Simulation summary

two-dimensional ZrOF<sub>2</sub> monolayer with the NbOI<sub>2</sub>-type lattice, polar initial guess, then relaxed
functional: DFT-LDA
remark: not checked against measurements; it has no polar well
lattice vector length along the metal-oxygen chain axis: 3.935 Å
lattice vector length along the halogen-bridged axis: 6.646 Å
distance between the top and bottom atomic planes: 2.55 Å
metal dimerization, long minus short metal-metal distance across the halogen bridges: 0.000 Å

Janus monolayer of TaOFCl (NbOI<sub>2</sub>-type) with F facing up and Cl facing down, polar initial guess, then relaxed
functional: r2SCAN+rVV10
remark: it has no polar well
lattice vector length along the metal-oxygen chain axis: 3.819 Å
lattice vector length along the halogen-bridged axis: 6.279 Å
metal dimerization, long minus short metal-metal distance across the halogen bridges: 0.697 Å

an NbOI2-type monolayer of NbOI2, at +2% strain along the halogen-bridged axis with the other axis held, relaxed from a polar start
functional: r²SCAN
remark: not checked against measurements
lattice vector length along the metal-oxygen chain axis: 3.916 Å
lattice vector length along the halogen-bridged axis: 7.701 Å
distance between the top and bottom atomic planes: 4.55 Å
metal dimerization, long minus short metal-metal distance across the halogen bridges: 1.307 Å
2D in-plane polarisation: 131 pC/m
cation effective charge over the full polar displacement: 9.3 e

two-dimensional TaOF<sub>2</sub> monolayer with the NbOI<sub>2</sub>-type lattice, polar initial guess, then relaxed
functional: r²SCAN
remark: not checked against measurements; it has no polar well
lattice vector length along the metal-oxygen chain axis: 3.829 Å
lattice vector length along the halogen-bridged axis: 5.887 Å
distance between the top and bottom atomic planes: 3.19 Å
metal dimerization, long minus short metal-metal distance across the halogen bridges: 0.542 Å